formula	space group	system	theory	remark	result
zincblende gallium monoarsenide	F4̄3m	Hᵢ–O(As) complex, charge +2, atom: As with 4 Ga at 2.40 to 2.51 Å, 3.0 Å from the defect	r2SCAN	-	Bader charge of As (ground state) -0.68 e; change in the Bader charge of As (from the perfect crystal) -0.01 e
the Σ61 (650)[001] symmetric tilt grain boundary in fcc Rh	-	-	r2SCAN	a lower structure may exist; may depend on the cell's size	radius of the largest interstitial hole, to the nearest nucleus 2.19 Å
CH₃CH₂CH₃ on the (321) surface of molybdenum	-	-	RPBE//rev-vdW-DF2	the same calculation in rev-vdW-DF2 missed its lab check	adsorption energy (negative if bound) 0.21 eV; formation energy (against CH4(g) and H2(g)) 1.81 eV
gas-phase dissociative electron attachment e⁻ + ZrCl3(OMe) → ZrCl3 + OCH3⁻	-	-	ωB97M-V//ωB97X-D3(BJ)	not checked against measurements	thermochemical threshold energy at 0 K 3.48 eV
2H-MoTe2	P63/mmc	Ru on Mo's site, with the pure elements as reservoirs	rev-vdW-DF2 with HSE06 band edges	not checked against measurements	formation energy with Fermi level in mid gap 1.18 eV; most stable charge with Fermi level in mid gap 0.00 e
Cl-covered Si(110)	-	reaction GeCl2(g) + Cl* → GeCl3* (insertion in a surface bond) at a surface Si atom, 1.25 nm² cell	transition-state theory on HSE06-D3(BJ)//r2SCAN+rVV10	not checked against measurements; includes the strain of a crowded layer	log10 of the rate constant of crossing the barrier in s⁻¹ (from the adsorbed state, 800 °C) 2.1; log10 of the rate constant of crossing the barrier in s⁻¹ (from the adsorbed state, 1000 °C) 3.6
substitutional Si_(1−x)Ga_x (Fd-3m, x = 3.12%, [Ga] = 1.5×10²¹ cm⁻³)	-	periodic array of neutral dopants, at the undoped r2SCAN lattice, no spin-orbit coupling	LAK on r2SCAN geometries	not checked against measurements	Fermi level below the valence band edge 0.356 eV; Fermi level below the conduction band edge 1.382 eV
interstitial hydrogen just below the ruthenium (101̄0) surface	-	1.4 H atoms/nm², most stable site up to 2.15 Å deep	r2SCAN+rVV10 on rescaled rev-vdW-DF2 geometries	the same calculation in rev-vdW-DF2 missed its lab check on pure metals	absorption energy (H taken from gaseous ½ H2, negative if exothermic) 0.44 eV; energy relative to H on the surface 1.09 eV
ordered Hf₀.₅Zr₀.₅O₂	Pc	Cu(Hf), polar orthorhombic phase, Hf and Zr in alternate (001) planes, charge -2, spin 1/2, about C1 symmetry, nucleus: Hf with 7 O at 2.04 to 2.30 Å, 3.65 Å from the atom with the most spin	HSE06	hardly checked against measurements for such a metal; the isotropic part lacks core polarization	isotropic ¹⁷⁷Hf hyperfine coupling a 2.29 MHz; axial ¹⁷⁷Hf hyperfine coupling b (A∥ = a + 2b) 0.44 MHz
intermediate IM2 in the In-O bond-breaking reaction of HF₂⁻(aq) with the In₂O₃ model cluster In(OH)₂(H₂O)-OIn(OH)₂(H₂O)	-	3 further explicit waters, etchant at 1 mol/L, a path on which the metal first binds the new group; at this point: with the bond whole and a new group other than water on the metal	B3LYP-D4/C-PCM	-	In-O distance (bond to the leaving group) 2.187 Å
clean InP(110) slab	-	surface P atom (bonded to 3 In, and to Si of the adsorbate; 0.3 Å below the adsorbate-free surface's top heavy atom) beside the adsorbed product of the step SiMe3(NMe2) → SiMe3* + NMe2*, coverage 0.68 per nm²	HSE06 ΔSCF on r2SCAN+rVV10 geometries	its lab check passed, but had no case like this; the product may have lower forms	core-level P 2p3/2 binding energy (from the vacuum level of the adsorbate-free surface, calibrated to one measured line) 133.59 eV; core-level P 2p3/2 binding-energy shift (relative to the substrate's own line) 0.25 eV
Si₃Ge (P-4m2) with a substitutional Ga concentration of 7.5×10²⁰/cm³ (2.08% of Si lattice sites)	-	ordered alloy, periodic array of neutral dopants, site beside 2 Si and 2 Ge, at the undoped r2SCAN lattice, site symmetry mm2, no spin-orbit coupling	r2SCAN	not checked against measurements; another form is close in energy, and other methods may prefer it	Fermi level below the valence band edge (undoped host with as many holes in rigid bands) 0.285 eV; density of states at the Fermi level (undoped host with as many holes in rigid bands) 4.4e+21 per eV per cm³